Task: estimate the transition-state theory on r²SCAN+rVV10 result for the reaction O-H* + MoF6 → O-MoF5* + HF at a full inhibitor layer of butylphosphonic acid (bound by BuPO3H2 + OH* → PC4H10O3* + H2O; 3.4 per nm²), less one molecule per cell, on amorphous SiO₂ with 4.1 OH/nm² (10 Pa gas pressure, 1.45 nm² cell) (remark: not checked against measurements; an unconfirmed saddle; one patch of a glass that a learned potential made; the separated products may be too high; the slab has a lower form; with estimated vibrations).
Answer: log10(net TOF / s⁻¹) at 250 °C, without competing reactions -4.3, log10(net TOF / s⁻¹) at 400 °C, without competing reactions -3.6 and log10(net TOF / s⁻¹) at 550 °C, without competing reactions -3.1

Task: estimate the transition-state theory on HSE06-D3(BJ)//r²SCAN+rVV10 result for the reaction NH2* + imidazole → N2C3H3* + NH3 on amorphous Si₃N₄ with 4.3×10¹⁴ cm⁻² NH₂ and 4.3×10¹⁴ cm⁻² NH (10 Pa gas pressure, 1.16 nm² cell) (remark: r2SCAN+rVV10 missed its lab check on sticking probabilities; its edge-sharing tetrahedra may be unusually reactive; one patch of a glass that a learned potential made; other bonds change too; the slab has a lower form; with estimated vibrations).
Answer: log10(net TOF / s⁻¹) at 150 °C, without competing reactions -10.0, log10(net TOF / s⁻¹) at 250 °C, without competing reactions -8.2, log10(net TOF / s⁻¹) at 350 °C, without competing reactions -7.0 and log10(net TOF / s⁻¹) at 450 °C, without competing reactions -6.1

Q: What does transition-state theory on optB88-vdW//r²SCAN+rVV10 give for the reaction Ru(tmm)(CO)3 → C7H5O3Ru* + H* (by C-H scission; Ru(tmm)(CO)3 = tricarbonyl(trimethylenemethane)ruthenium) at a full inhibitor layer of butylphosphonic acid (bound by BuPO3H2 → PC4H10O3* + ½ H2; 5.9 per nm²), less one molecule per cell, on clean (110) facet of Mo (10 Pa gas pressure, 1.54 nm² cell) (remark: not checked against measurements; from a constrained structure, not a true saddle; the final products' energy is unknown; the inhibitors move aside, over an unknown barrier; the reference layer relaxed to a lower form; with estimated vibrations)?
A: The log10(net TOF / s⁻¹) at 150 °C, without competing reactions is -63.4, the log10(net TOF / s⁻¹) at 250 °C, without competing reactions is -51.8 and the log10(net TOF / s⁻¹) at 350 °C, without competing reactions is -44.0.

Q: What does transition-state theory on r²SCAN+rVV10 give for the reaction HfCp(OMe)3 → C8H13HfO3* + H* (by C-H scission; HfCp(OMe)3 = (cyclopentadienyl)trimethoxohafnium) at a full inhibitor layer of acetylacetone (enol) (bound by Hacac → C5H7O2* + ½ H2; 2.5 per nm²), less one molecule per cell, on bare Ru(0001) (1.57 nm² cell, gas at 10 Pa) (remark: not checked against measurements; an unconfirmed saddle; assumes that the H is carried off; other bonds change too; with estimated vibrations)?
A: The log10(net TOF / s⁻¹) at 150 °C, without competing reactions is 3.5, the log10(net TOF / s⁻¹) at 250 °C, without competing reactions is 1.8 and the log10(net TOF / s⁻¹) at 350 °C, without competing reactions is 0.5.

Q: What does transition-state theory on HSE06-D3(BJ)//r²SCAN+rVV10 give for the reaction O-H* + MoOF4 → O-MoOF3* + HF at a full inhibitor layer of aniline (bound by aniline + OH* → C6H6N* + H2O; 4.5 per nm²) on amorphous Al₂O₃ with 7.2 OH/nm² (10 Pa gas pressure, 1.11 nm² cell) (remark: not checked against measurements; from a constrained structure, not a true saddle; includes a rearrangement of the surface; its electronic state is in doubt; one patch of a glass that a learned potential made; other bonds change too; the slab has a lower form; the true top may be higher; with estimated vibrations)?
A: The log10(net TOF / s⁻¹) at 250 °C, without competing reactions is -16.5, the log10(net TOF / s⁻¹) at 400 °C, without competing reactions is -13.0 and the log10(net TOF / s⁻¹) at 550 °C, without competing reactions is -10.8.

Task: estimate the transition-state theory on optB88-vdW//r²SCAN+rVV10 result for the reaction MoCl5 → MoCl4* + Cl* at a full inhibitor layer of dichlorodimethylsilane (bound by SiMe2Cl2 → SiC2H6* + 2 Cl*; 2.0 per nm²), less one molecule per cell, on clean (110) facet of W (10 Pa gas pressure, 1.48 nm² cell) (remark: not checked against measurements; from a constrained structure, not a true saddle; the inhibitors move aside, over an unknown barrier; the product can fall back, so it assumes a further step that takes 1 s; with estimated vibrations).
Answer: log10(net TOF / s⁻¹) at 250 °C, without competing reactions -3.1, log10(net TOF / s⁻¹) at 400 °C, without competing reactions -2.2 and log10(net TOF / s⁻¹) at 550 °C, without competing reactions -1.6

Task: estimate the transition-state theory on r²SCAN+rVV10 result for the reaction [C5HF6O2]* + HfCp(NMe2)3 → NMe2* + [C5HF6O2]Hf(C5H5)(NMe2)2* (HfCp(NMe2)3 = (cyclopentadienyl)tris(dimethylamido)hafnium) at a full inhibitor layer of hexafluoroacetylacetone (enol) (bound by Hhfac + OH* → C5HO2F6* + H2O; 2.5 per nm²), less one molecule per cell, on amorphous HfO₂ with 6.7 OH/nm² (10 Pa gas pressure, 1.19 nm² cell) (remark: not checked against measurements; from a constrained structure, not a true saddle; one patch of a glass that a learned potential made; the product can fall back, so it assumes a further step that takes 1 s; the reference layer relaxed to a lower form; with estimated vibrations).
Answer: log10(net TOF / s⁻¹) at 150 °C, without competing reactions -19.3, log10(net TOF / s⁻¹) at 250 °C, without competing reactions -18.7 and log10(net TOF / s⁻¹) at 350 °C, without competing reactions -19.0

Q: What does transition-state theory on optB88-vdW//r²SCAN+rVV10 give for the reaction Ru(EtCp)2 → Ru(EtCp)* + EtCp* (Ru(EtCp)2 = bis(ethylcyclopentadienyl)ruthenium) on amorphous TiO₂ with 4.1 OH/nm² (10 Pa gas pressure, 1.46 nm² cell) (remark: r2SCAN+rVV10 missed its lab check on sticking probabilities; a higher saddle may lie on the way; one patch of a glass that a learned potential made; the product can fall back, so it assumes a further step that takes 1 s; the saddle covers only part of the step; the saddle may be that of another motion; with estimated vibrations)?
A: The log10(net TOF / s⁻¹) at 150 °C, without competing reactions is -23.8, the log10(net TOF / s⁻¹) at 250 °C, without competing reactions is -18.0, the log10(net TOF / s⁻¹) at 350 °C, without competing reactions is -17.1 and the log10(net TOF / s⁻¹) at 450 °C, without competing reactions is -16.8.